Computed values

gas-phase negative ion formation via e⁻ + H3PO4 → HOPO2OH + H⁻ (parent molecule: phosphoric acid) was studied in ωB97M-V//ωB97X-D3(BJ) (remark: not checked against measurements), where its thermodynamic threshold (T = 0 K) equals 4.07 eV.
Within PBE0-D3(BJ)//ωB97X-D3(BJ), the gas-phase dissociative ionization e⁻ + S(OH)2 → S(OH) + OH⁺ + 2 e⁻ (remark: not checked against measurements) is found to have a thermodynamic threshold (T = 0 K) of 16.03 eV.
the reaction CF3CH2OH(g) + e⁻ → CF2CH2OH⁺(g) + F(g) + 2e⁻ (parent molecule: 2,2,2-trifluoroethanol) was studied in r2SCAN-D4//ωB97X-D3(BJ), where its thermodynamic threshold (T = 0 K) equals 13.16 eV.
the gas-phase DEA reaction TeO2Cl + e⁻ → TeO2⁻ + Cl was studied in ωB97M-V//ωB97X-D3(BJ) (remark: not checked against measurements), where its thermodynamic threshold (T = 0 K) equals -1.04 eV.
Within CCSD(T)//ωB97X-D3(BJ), the gas-phase dissociative electron attachment e⁻ + TiMeCl2 → TiCl2 + CH3⁻ (remark: not checked against measurements) is found to have a thermodynamic threshold (T = 0 K) of 2.54 eV.
Within CCSD(T)//ωB97X-D3(BJ), the gas-phase dissociative ionization e⁻ + MoO(OEt) → MoO⁺ + OEt + 2 e⁻ (remark: not checked against measurements; some of this molecule's thresholds have a large triples correction; a ground state's spin is unsure; a structure keeps a stray imaginary mode) is found to have a thermodynamic threshold (T = 0 K) of 12.05 eV.
Within B2GP-PLYP-D3(BJ)//ωB97X-D3(BJ), the gas-phase dissociative ionization e⁻ + SiBr(OMe)3 → Si(OMe)3⁺ + Br + 2 e⁻ (remark: not checked against measurements) is found to have a thermodynamic threshold (T = 0 K) of 10.36 eV.
the gas-phase ion-pair formation e⁻ + ZnH(OiPr) → Zn(OiPr)⁺ + H⁻ + e⁻ was studied in r2SCAN-D4//ωB97X-D3(BJ) (remark: not checked against measurements), where its thermodynamic threshold (T = 0 K) equals 10.77 eV.
the gas-phase ion-pair formation e⁻ + Rh(Me-amd)(C2H4) → Rh(Me-amd)⁻ + C2H4⁺ + e⁻ (Me-amd: N,N'-dimethylacetamidinato) was studied in PBE0-D3(BJ)//ωB97X-D3(BJ) (remark: not checked against measurements; a ground state's spin is unsure), where its thermodynamic threshold (T = 0 K) equals 11.85 eV.
Within CCSD(T)//ωB97X-D3(BJ), the reaction TeO(OH)(g) + e⁻ → Te(OH)⁺(g) + O(g) + 2e⁻ (remark: not checked against measurements) is found to have a thermodynamic threshold (T = 0 K) of 12.43 eV.
the gas-phase dissociative electron attachment e⁻ + pyrrolidine → NC4H8 + H⁻ was studied in PBE0-D3(BJ)//ωB97X-D3(BJ) (remark: not checked against measurements), where its thermodynamic threshold (T = 0 K) equals 3.08 eV.
Within CCSD(T)//ωB97X-D3(BJ), Cl⁻ formation from gaseous TaCl2(NH2) by electron-induced ion-pair dissociation, leaving TaCl(NH2)⁺ (remark: not checked against measurements; a ground state's spin is unsure) is found to have a thermodynamic threshold (T = 0 K) of 8.53 eV.
the gas-phase dissociative ionization e⁻ + GeMe3(tBu) → GeMe2(tBu) + CH3⁺ + 2 e⁻ was studied in r2SCAN-D4//ωB97X-D3(BJ) (remark: not checked against measurements), where its thermodynamic threshold (T = 0 K) equals 13.30 eV.
the gas-phase ion-pair formation e⁻ + InMeEt → InEt⁺ + CH3⁻ + e⁻ was studied in ωB97M-V//ωB97X-D3(BJ) (remark: not checked against measurements), where its thermodynamic threshold (T = 0 K) equals 8.08 eV.
the gas-phase ion-pair formation e⁻ + 1,3-C4F6 → CF2CFCFCF⁺ (rearranged) + F⁻ + e⁻ (parent molecule: hexafluoro-1,3-butadiene) was studied in PBE0-D3(BJ)//ωB97X-D3(BJ) (remark: not checked against measurements), where its thermodynamic threshold (T = 0 K) equals 9.18 eV.
Ta(SH)⁻ formation through loss of neutral SH in DEA to gaseous Ta(SH)2 was studied in r2SCAN-D4//ωB97X-D3(BJ) (remark: not checked against measurements; a ground state's spin is unsure), where its thermodynamic threshold (T = 0 K) equals 3.10 eV.